{"formula": "TiAl3", "sg": "I4/mmm, #139", "case": "Ru impurity, chemical-potential range limited by precipitation of the pure elements or by vacancies forming spontaneously, without other compounds as competing phases", "xc": "optB86b-vdW on r2SCAN geometries", "remark": "the same calculation in r2SCAN missed its lab check; this route is in doubt", "Q (V_Al mechanism, equilibrium, Ti-rich, from the most stable site) [eV]": 2.55, "Q (V_Al mechanism, equilibrium, Al-rich, from the most stable site) [eV]": 4.97}
{"formula": "CuAl2", "sg": "I4/mcm, #140", "case": "Ag impurity, chemical-potential range limited by precipitation of the pure elements or by vacancies forming spontaneously, without other compounds as competing phases", "xc": "RPBE on r2SCAN geometries", "remark": "the same calculation in r2SCAN missed its lab check", "Q (V_Al mechanism, equilibrium, Cu-rich, from the most stable site) [eV]": 1.44, "Q (V_Al mechanism, equilibrium, Al-rich, from the most stable site) [eV]": 1.90}
{"formula": "Al3Sc", "sg": "Pm-3m", "case": "dissolved Mo, rich limits set by the pure elements or spontaneous vacancies, ignoring other compounds", "xc": "optB86b-vdW on r2SCAN geometries", "remark": "the same calculation in r2SCAN missed its lab check", "Q (V_Al mechanism, equilibrium, Al-rich, from the most stable site) [eV]": 4.31, "Q (V_Al mechanism, equilibrium, Sc-rich, from the most stable site) [eV]": 2.60}
{"formula": "NiAl", "sg": "Pm-3m, #221", "case": "W impurity, chemical-potential range limited by precipitation of the pure elements or by vacancies forming spontaneously, without other compounds as competing phases", "xc": "r2SCAN", "remark": "this method missed its lab check", "Q (V_Al mechanism, equilibrium, Ni-rich, from the most stable site) [eV]": 3.28, "Q (V_Al mechanism, equilibrium, Al-rich, from the most stable site) [eV]": 4.90}